HISS gives tetragonal BaCo<sub>2</sub>Sb<sub>2</sub> (I4/mmm) (remark: doubtful: it relaxed to a cell whose proportions differ from the given one's by over 8%) a minimum optical phonon frequency ω<sub>min</sub> at the Γ point (imaginary modes negative) of -60.10 cm-1.

r²SCAN gives trigonal F<sub>6</sub>NaPtRb (P312) a minimum optical phonon frequency ω<sub>min</sub> at the Γ point (imaginary modes negative) of 44.75 cm-1.

r²SCAN gives orthorhombic Bi<sub>2</sub>O<sub>5</sub>Zr (Cmc2<sub>1</sub>) a minimum optical phonon frequency ω<sub>min</sub> at the Γ point (imaginary modes negative) of 49.54 cm-1.

rVV10 predicts that rhombohedral MgTe (magnesium telluride) (R-3m) (ε_[11-20] = +1%, uniaxial) has a minimum optical phonon frequency ω<sub>min</sub> at the Γ point (imaginary modes negative) of 58.18 cm-1.

EAM (force field) predicts that tetragonal AgPtW (P4/nmm) has a minimum optical phonon frequency ω<sub>min</sub> at the Γ point (imaginary modes negative) of 46.31 cm-1.

rVV10 predicts that orthorhombic F<sub>6</sub>NO<sub>2</sub>P (Cmmm) (0.5 GPa) has a minimum optical phonon frequency ω<sub>min</sub> at the Γ point (imaginary modes negative) of 17.29 cm-1.

PET-OMAD-S (machine-learned potential) predicts that tetragonal CoTa<sub>2</sub> (I4/mcm) has a minimum optical phonon frequency ω<sub>min</sub> at the Γ point (imaginary modes negative) of 95.98 cm-1.

SevenNet-l3i5 (machine-learned potential) gives hexagonal Au<sub>2</sub>GaTi (P6<sub>3</sub>/mmc) a minimum optical phonon frequency ω<sub>min</sub> at the Γ point (imaginary modes negative) of 31.64 cm-1.

HSE gives orthorhombic FeO<sub>3</sub>Sc (Amm2) (remark: not the ground state) a minimum optical phonon frequency ω<sub>min</sub> at the Γ point (imaginary modes negative) of 195.6 cm-1.

GAM predicts that monoclinic AlAs<sub>2</sub>GaIn<sub>2</sub>Sb<sub>2</sub> (Pm) has a minimum optical phonon frequency ω<sub>min</sub> at the Γ point (imaginary modes negative) of 45.01 cm-1.

GGA-PBEsol gives monoclinic S<sub>5</sub>SrZn<sub>4</sub> (C2/m) a minimum optical phonon frequency ω<sub>min</sub> at the Γ point (imaginary modes negative) of -104.4 cm-1.

r2SCAN+D3(BJ) predicts that SnZr3SSe7 (P3m1) has a minimum optical phonon frequency ω<sub>min</sub> at the Γ point (imaginary modes negative) of 16.18 cm-1.

r²SCAN predicts that orthorhombic As<sub>2</sub>Ga<sub>2</sub>In<sub>3</sub>P<sub>3</sub> (Imm2) ((001) plane strained biaxially by +2%) has a minimum optical phonon frequency ω<sub>min</sub> at the Γ point (imaginary modes negative) of 52.90 cm-1.

PET-OMat-S (machine-learned potential) predicts that cubic Hf<sub>4</sub>N (Pm-3m) (ε_[001] = -1.5%, uniaxial) has a minimum optical phonon frequency ω<sub>min</sub> at the Γ point (imaginary modes negative) of 105.3 cm-1.

PET-OMAD-S (machine-learned potential) predicts that tetragonal As<sub>5</sub>BGa<sub>4</sub> (I-4m2) has a minimum optical phonon frequency ω<sub>min</sub> at the Γ point (imaginary modes negative) of 58.90 cm-1.

GGA-PBEsol gives monoclinic YNbO<sub>4</sub> (yttrium orthoniobate) (P2/c) a minimum optical phonon frequency ω<sub>min</sub> at the Γ point (imaginary modes negative) of 142.7 cm-1.

PET-OMAD-S (machine-learned potential) gives monoclinic Sc<sub>6</sub>SiSn<sub>2</sub>Te<sub>3</sub> (C2/m) (0.5 GPa) a minimum optical phonon frequency ω<sub>min</sub> at the Γ point (imaginary modes negative) of 64.45 cm-1.

GGA-PBEsol gives tetragonal HfTaW<sub>3</sub> (I4mm) a minimum optical phonon frequency ω<sub>min</sub> at the Γ point (imaginary modes negative) of 86.79 cm-1, an ab-plane electron-phonon resistivity at 300 K of 8.560 μΩ cm, a ρ<sub>c</sub> (phonon-limited, 300 K) of 15.92 μΩ cm, an EPC constant λ of 0.451 and an average distance an electron travels between collisions at 300 K of 8.209 nm.

r²SCAN gives FrK3I4 (Cmmm) a minimum optical phonon frequency ω<sub>min</sub> at the Γ point (imaginary modes negative) of 24.43 cm-1.

PET-OMAD-S (machine-learned potential) predicts that monoclinic AlGaSc<sub>6</sub>Si<sub>4</sub> (C2/m) has a minimum optical phonon frequency ω<sub>min</sub> at the Γ point (imaginary modes negative) of 100.4 cm-1.

MACE-MPA-0+D3(BJ) (machine-learned potential) predicts that tetragonal Bi<sub>2</sub>OS<sub>2</sub> (P4/nmm) has a minimum optical phonon frequency ω<sub>min</sub> at the Γ point (imaginary modes negative) of 26.38 cm-1.

vdW-DF3-opt2 predicts that kesterite-type Cu<sub>2</sub>GeTe<sub>4</sub>Zn has a minimum optical phonon frequency ω<sub>min</sub> at the Γ point (imaginary modes negative) of 49.41 cm-1.

HSE predicts that orthorhombic Nb<sub>2</sub>Pd (Fmmm) ((100) plane strained biaxially by -1%) has a minimum optical phonon frequency ω<sub>min</sub> at the Γ point (imaginary modes negative) of 92.42 cm-1.

r²SCAN gives GdNi4Sn (Cmmm) a minimum optical phonon frequency ω<sub>min</sub> at the Γ point (imaginary modes negative) of 84.01 cm-1.